DFT results

V3BC (Cmcm) was studied in HSE06 hybrid DFT, where its computed bandgap equals 0.0 eV.